Calculated properties

Within r2SCAN+D4, SbOCl$_7$ in Cm, #8 is found to have a ΔE$_f$ of -0.54 eV/atom.

Hf$_3$BN in P2$_1$/m, #11 was studied in r²SCAN, where its ΔE$_f$ equals -1.18 eV/atom.

Within r²SCAN, TiVB$_4$ in P6/mmm, #191 is found to have a ΔE$_f$ of -0.94 eV/atom.

Within r²SCAN, Li2HfN2 in R-3m is found to have a ΔE$_f$ of -0.99 eV/atom.

zinc-blende CoO in F-43m was studied in r2SCAN+rVV10, where its ΔE$_f$ equals -1.13 eV/atom. When CoO (cubic, Fm-3m) is measured, the formation enthalpy is -237.9 kJ/mol (298.15 K).

Within r2SCAN+U, LiAlCr$_4$O$_8$ in F-43m, #216 is found to have a ΔE$_f$ of -2.57 eV/atom.

Li2ZnO2 in I-4 was studied in HSE06, where its ΔE$_f$ equals -1.72 eV/atom.

Ni$_3$In$_2$ in Pmma, #51 was studied in r²SCAN, where its ΔE$_f$ equals -0.11 eV/atom.

TiPt$_2$Zn in I4/mmm, #139 was studied in r²SCAN, where its ΔE$_f$ equals -0.91 eV/atom.

Sm$_2$LuO$_4$I in Cmcm, #63 was studied in PBE, where its ΔE$_f$ equals -3.13 eV/atom.

Within r²SCAN, YZrAs$_4$ in P2$_1$/m, #11 is found to have a ΔE$_f$ of -1.01 eV/atom.

Na$_2$Cu$_3$MgO$_6$ in P-1, #2 was studied in r²SCAN, where its ΔE$_f$ equals -1.35 eV/atom.

Within r²SCAN, α-Na$_2$Ti$_3$Cl$_8$ is found to have a ΔE$_f$ of -1.88 eV/atom.

Within HSEsol, BaYCuTe$_3$ in Cmcm, #63 is found to have a ΔE$_f$ of -1.50 eV/atom.

Within r²SCAN, K$_3$NaPt$_2$C$_4$ in P6$_3$mc, #186 is found to have a ΔE$_f$ of -0.12 eV/atom.

LaReC$_2$ in Cmcm, #63 was studied in r²SCAN, where its ΔE$_f$ equals -0.24 eV/atom.

ZrNiBe$_2$ in P2$_1$/m, #11 (without spin polarization) was studied in r²SCAN, where its ΔE$_f$ equals -0.30 eV/atom.

Eu$_2$ZnH$_4$Cl$_2$ in C2, #5 was studied in r²SCAN, where its ΔE$_f$ equals -1.15 eV/atom.

Within r²SCAN, Ni$_2$Be$_2$Cd in I4/mmm, #139 is found to have a ΔE$_f$ of 0.10 eV/atom.

CsCo(SO4)2 in P-1 was studied in r2SCAN+U, where its ΔE$_f$ equals -1.65 eV/atom.

layered antiperovskite Li$_7$O$_2$Br$_3$ was studied in r²SCAN, where its ΔE$_f$ equals -1.84 eV/atom.

Sr$_3$Al$_2$P$_4$ in C2/c, #15 was studied in HSE06, where its ΔE$_f$ equals -1.13 eV/atom.

Mo$_2$Te$_3$S in Cm, #8 was studied in r2SCAN+D4, where its ΔE$_f$ equals -0.37 eV/atom.

Within r2SCANh, Ca$_3$BN$_3$ in P4/mmm, #123 is found to have a ΔE$_f$ of -1.25 eV/atom.

Within r2SCAN+rVV10, NaC$_4$ in P-3m1, #164 is found to have a ΔE$_f$ of 0.04 eV/atom.

Within HSE06+D3, As$_2$Se$_2$S in Cc, #9 is found to have a ΔE$_f$ of -0.08 eV/atom.

Within r²SCAN, InIrF6 in Fm-3m is found to have a ΔE$_f$ of -2.08 eV/atom.

Within r2SCAN+U, Sr$_2$FeRuO$_6$ in P4/mbm, #127 is found to have a ΔE$_f$ of -2.25 eV/atom.

Within r²SCAN, BaHfS$_3$ (barium hafnium sulfide) in Pnma, #62 is found to have a ΔE$_f$ of -2.14 eV/atom.

LaCu$_2$Ge$_2$ in I4/mmm, #139 was studied in PBE, where its ΔE$_f$ equals -0.56 eV/atom.

Within PBE, NiPt(BO$_3$)$_2$ in R-3, #148 is found to have a ΔE$_f$ of -1.46 eV/atom.

Within r2SCAN+rVV10, Na2FeF4 in Cmmm is found to have a ΔE$_f$ of -2.70 eV/atom.